We ran CCSD(T) with measured sublimation enthalpies on the reaction Ru(MeCp)2(g) + 24 N2O(g) → Ru(s) + 12 CO2(g) + 7 H2(g) + 24 N2(g) and found that its ΔrH(298 K) is -71.68 eV.
When the reaction MoO2F2(g) + CH3OH(g) → Mo(s) + CO2(g) + H2O(g) + 2 HF(g) is calculated with CCSD(T) with measured sublimation enthalpies, the ΔrH(298 K) is -0.30 eV.
We ran CCSD(T) with measured sublimation enthalpies on the reaction IrCl(CO)3(g) + 1/2 [AlI3]2(g) → Ir(s) + AlClI2(g) + 3 CO(g) + 1/2 I2(g) and found that its ΔrH(298 K) is 1.84 eV.